Formula; Space group; Case; Theory; Remark; Result
A-lanthanum sesquioxide; -; Si dopant on a La site next to H at an interstitial site (Si_La–H_i), charge +2, C1 but nearly Cs symmetry, local vibrational mode: the 2nd highest of 7; PBEsol at r²SCAN's lattice; "its lab check passed, but had no case like this; may depend on the cell's size and k-points"; harmonic wavenumber 881 cm-1
α-cristobalite SiO2(101) with 4.9 single silanols per nm²; -; "band of the Mo-O stretch of OH bonded to Mo (mixed with the motion of the slab's own bonds; one mode per cell) at the reacting site after the step O-MoCl3(OH)* + H2O → O-MoCl2(OH)2* + HCl (earlier: MoCl5 binds at O-H and loses Cl as HCl, then H2O replaces the grafted group's Cl with OH, releasing HCl), 1.6 nm² cell"; PBEsol; "such values missed their lab check in r2SCAN+rVV10; the product may have lower forms; less sure, as it couples to atoms that were held"; harmonic wavenumber 682 cm-1
wurtzite GaN; P63mc; Si on Ga's site next to a vacancy of Ga, charge 0, C1 symmetry, local vibrational mode: the 2nd highest of 7, mostly of atoms other than the defect's Si; HSE06 at r²SCAN's lattice; "the ground state's spin is unsure; may lie within the host's longitudinal optical band"; harmonic wavenumber 767 cm-1
β-Si3N4(0001) with surface densities of 6.0 nm⁻² for NH2 and 6.0 nm⁻² for NH; -; band of the symmetric N-H stretch of hydrogen-bonded NH2 bonded to Ru and Si (one mode per cell) at the reacting site after the step Ru(chd)(CO)3 → Ru(chd)(CO)2* + CO (chd = 1,3-cyclohexadiene), cell area 1.5 nm²; r²SCAN+rVV10; "such values missed their lab check in r2SCAN+rVV10; the product may have lower forms"; "harmonic wavenumber 3391 cm-1; harmonic wavenumber with D in place of H 2458 cm-1"
amorphous InGaZnO4 with 6.9 OH/nm²; -; "band of the Ga-O stretch of OH bonded to Ga (the lower in wavenumber of 2 such; one mode per cell) at the reacting site before the step O-H* + O-AlCl2* → (O)2AlCl* + HCl (earlier: AlCl3 monomer binds at O-H and loses Cl as HCl), cell area 1.2 nm²"; r²SCAN+rVV10; "such values missed their lab check in r2SCAN+rVV10; one small patch, and a learned potential made the glass; other bonds also changed, which the equation doesn't show"; harmonic wavenumber 628 cm-1
HfO2 (hafnium(IV) oxide); Pca2_1; Zr dopant on a Hf site next to H at an interstitial site (Zr_Hf–H_i), charge +1, C1 symmetry, local vibrational mode: the 3rd highest of 3, a bend or wag of H across its bond to O; r2SCAN; may lie within the host's longitudinal optical band; "harmonic wavenumber 823 cm-1; harmonic wavenumber (¹⁸O in place of ¹⁶O at an O 0.97 Å from the defect's H) 821 cm-1"
bare Mo(110); -; "band of the in-plane vibration of H bonded to three Mo (mixed with the up-and-down vibration of H bonded to three Mo; 2 modes per cell) at the reacting site after the step OMe* → H2C=O* + H* (earlier: OMe is adsorbed alone), 1.1 nm² cell"; PBEsol; "such values missed their lab check in r2SCAN+rVV10; the product may have lower forms"; harmonic wavenumber (intensity-weighted mean) 835 cm-1
4H-SiC(0001) surface with each topmost Si atom terminated by one OH group; -; band of the O-H stretch of weakly hydrogen-bonded OH bonded to Mo and Si (2 modes per cell) at the reacting site after the step O-H* + MoO2Cl2 → O-MoO2Cl* + HCl, cell area 1.0 nm²; rev-vdW-DF2; "an idealized termination; the product may have lower forms"; harmonic wavenumber (intensity-weighted mean) 3431 cm-1
2H-tungsten(IV) sulfide; -; N dopant on a S site next to a Ta dopant on a W site (NS–TaW), 2H polytype, at the measured lattice, charge -1, Cs symmetry, local vibrational mode: the 2nd highest of 4, mainly a stretch of Ta-N; r2SCAN; -; "harmonic wavenumber 609 cm-1; harmonic wavenumber (¹⁵N in place of ¹⁴N at the defect's N) 589 cm-1"
Rh(111) (clean); -; band of the wag of NH2 bonded to two Rh (2 modes per cell) at the reacting site after the step N2H4 → NH2* + NH2* (N2H4 dissociates at its N-N bond), cell area 1.0 nm²; rev-vdW-DF2; "such values missed their lab check in r2SCAN+rVV10; the product may have lower forms"; harmonic wavenumber (intensity-weighted mean) 711 cm-1
antiferrodistortive strontium titanium trioxide; -; Sr vacancy defect next to H at an interstitial site (v_Sr–H_i), charge -1, Cs symmetry, local vibrational mode: the highest of 2, mainly a stretch of O-H; HSE06 at r²SCAN's lattice; the perfect host has unstable modes in r2SCAN; harmonic wavenumber 3791 cm-1
3C-gallium monophosphide; -; P-on-Ga antisite defect (PGa), charge +1, Td symmetry, local vibrational mode: the highest of 2, mostly of atoms other than the defect's P, in a phonon gap; HSE06 at r²SCAN's lattice; "its lab check passed, but had no case like this; the cell may be too small"; harmonic wavenumber (64-site cell, one k-point) 288 cm-1
hydroxylated α-Al2O3(0001) surface with 15.3 bridging OH groups per nm²; -; "band of the O-H stretch of OH bonded to two Al (the higher in wavenumber of 2 such; 2 modes per cell) at the reacting site before the step O-H* + RuCp2 → O-Ru(C5H5)* + CpH, cell area 1.4 nm²"; rev-vdW-DF2; such values missed their lab check in r2SCAN+rVV10; harmonic wavenumber (intensity-weighted mean) 3732 cm-1
Cu(110) (clean); -; band of the umbrella of CH3 bonded to Si (3 modes per cell) at the reacting site after the step SiMe3(NMe2) → SiMe3* + NMe2*, cell area 1.1 nm²; rev-vdW-DF2; "such values missed their lab check in r2SCAN+rVV10; the product may have lower forms"; harmonic wavenumber (intensity-weighted mean) 1212 cm-1
W(110) (clean); -; "band of the bend of NH bonded to C and two W (mixed with the bend of CH bonded to two C and W; the lower in wavenumber of 2 such; 2 modes per cell) at the reacting site after the step aniline → NHPh* + H* (aniline dissociates at a bond to H), cell area 1.1 nm²"; PBEsol; "such values missed their lab check in r2SCAN+rVV10; the product may have lower forms"; harmonic wavenumber (intensity-weighted mean) 622 cm-1
Si0.5Ge0.5(100) dimer row with OH on Si and H on Ge in every dimer, alternating side to side; -; loss peak (mostly the O-H stretch of OH bonded to Si) in the infrared difference spectrum (after less before, reacting groups only, field normal to the surface, 20 cm-1 line width) of the step O-H* + HfCl4 → O-HfCl3* + HCl, cell area 1.2 nm²; r²SCAN+rVV10; "one random arrangement of the alloy; the product may have lower forms"; harmonic wavenumber 3802 cm-1
ordered Hf0.5Zr0.5O2; Pc; C dopant on an O site next to a Si dopant on a Hf site (CO–SiHf), polar orthorhombic phase, Hf and Zr in alternate (001) planes, charge +2, at a 4-fold site of O, C1 symmetry, local vibrational mode: the 3rd highest of 3, shared by the defect's Si and C; r2SCAN; "its lab check passed, but had no case like this; may lie within the host's longitudinal optical band"; "harmonic wavenumber 816 cm-1; harmonic wavenumber (¹³C in place of ¹²C at the defect's C) 801 cm-1; harmonic wavenumber (³⁰Si in place of ²⁸Si at the defect's Si) 813 cm-1; harmonic wavenumber (¹⁸O in place of ¹⁶O at an O 1.44 Å from the defect's C) 803 cm-1"
zincblende boron monoarsenide; -; C dopant on an As site next to a B vacancy defect (CAs–VB), charge -1, C3v symmetry, local vibrational mode: the highest of 5, 2-fold degenerate; PBEsol at r²SCAN's lattice; "the ground state's spin is unsure; another spin is lower in r2SCAN"; harmonic wavenumber (64-site cell, one k-point) 903 cm-1
molybdenite (moly disulfide); P6_3/mmc; N dopant on a S site next to a Ta dopant on a Mo site (NS–TaMo), 2H polytype, at the measured lattice, charge -1, Cs symmetry, local vibrational mode: the 2nd highest of 3; RPBE; -; harmonic wavenumber 574 cm-1
GaAs(110), with one OH on each top Ga and one H on each top As; -; "band of the Mo-O stretch of O bonded to Ga and Mo (mixed with the Ga-O stretch of O bonded to Ga and Mo; one mode per cell) at the reacting site after the step O-H* + MoO2Cl2 → O-MoO2Cl* + HCl, 1.4 nm² cell"; r²SCAN+rVV10; the product may have lower forms; "harmonic wavenumber 872 cm-1; harmonic wavenumber with D in place of H 869 cm-1"
diamond-cubic Ge; Fd-3m; In on Ge's site next to interstitial Li, at the measured lattice, charge 0, C3v symmetry, local vibrational mode: the 2nd highest of 2, 2-fold degenerate; HSE06; -; harmonic wavenumber (64-site cell, one k-point) 350 cm-1
clean Si(001)-2×1, with its top two layers of Ge; -; band of the As-H stretch of AsH2 bonded to Ge (2 modes per cell) at the reacting site after the step AsH3(g) → AsH2* + H* (at the two atoms of one dimer (bare Ge and bare Ge)), cell area 2.4 nm²; r²SCAN+rVV10; the product may have lower forms; "harmonic wavenumber (intensity-weighted mean) 2141 cm-1; anharmonic wavenumber (Morse estimate) 2060 cm-1; harmonic wavenumber with D in place of H 1525 cm-1"
Ru(0001) (clean); -; "band of the symmetric Ru-N stretch of N bonded to C and three Ru (mixed with the motion of the slab's own bonds; one mode per cell) at the reacting site after the step NMe2* → NMe* + CH3* (earlier: NMe2 is adsorbed alone), cell area 1.0 nm²"; r²SCAN+rVV10; "such values missed their lab check in r2SCAN+rVV10; the product may have lower forms"; "harmonic wavenumber 410 cm-1; harmonic wavenumber with D in place of H 390 cm-1"
bixbyite In2O3; Ia-3; Si on In's site next to interstitial O, charge -1, C1 symmetry, local vibrational mode: the 5th highest of 6 found about its light atoms, mostly of atoms other than the defect's Si and O; r2SCAN; "its lab check passed, but had no case like this; further local modes may be missing"; "harmonic wavenumber 684 cm-1; harmonic wavenumber (¹⁸O in place of ¹⁶O at the defect's O) 683 cm-1; harmonic wavenumber (¹⁸O in place of ¹⁶O at an O 2.48 Å from the defect's O) 661 cm-1"
wurtzite zinc monoxide; -; N dopant on an O site next to a Na dopant on a Zn site (NO–NaZn), charge +4, C1 symmetry, local vibrational mode: the 3rd highest of 5 found about its light atoms; HSE06 at r²SCAN's lattice; "its lab check passed, but had no case like this; further local modes may be missing"; harmonic wavenumber 868 cm-1
Ir(111) (clean); -; "band of the twist of NH2 bonded to two Ir (the higher in wavenumber of 2 such; one mode per cell) at the reacting site after the step N2H4 → NH2* + NH2* (N2H4 dissociates at its N-N bond), cell area 1.0 nm²"; PBEsol; "such values missed their lab check in r2SCAN+rVV10; the product may have lower forms"; harmonic wavenumber 799 cm-1
C (carbon); Fd-3m; substitutional Al next to a native C interstitial (Al_C–C_i), charge -2, Cs symmetry, local vibrational mode: the 5th highest of 5 found about its light atoms, mostly of atoms other than the defect's C; r2SCAN; the defect has a further local mode, which wasn't calculated; "harmonic wavenumber 1399 cm-1; harmonic wavenumber (¹³C in place of ¹²C at the defect's C) 1397 cm-1"
cubic yttrium sesquioxide; -; Al dopant on an Y site (AlY), charge +1, C1 but nearly C2 symmetry, local vibrational mode: the only one, mainly a stretch of O-Al; RPBE at r²SCAN's lattice; "its lab check passed, but had no case like this; may lie within the host's longitudinal optical band"; harmonic wavenumber 614 cm-1